Simulation summary

crystal & symmetry & case & functional & substitution energy [eV] \\
\hline
Ag$_2$ZnSiO$_4$ & Pc, No. 7 & Ga$_{\mathrm{Si}}$ center, substituted fraction x = 1/4 & PBEsol & 4.44 \\
SnGeO$_4$ & P2/c, No. 13 & N$_{\mathrm{O}}$ center (next to 1 Ge and 2 Sn), substituted fraction x = 1/16 & MACE-MPA-0+D3(BJ) (machine-learned potential) & 4.39 \\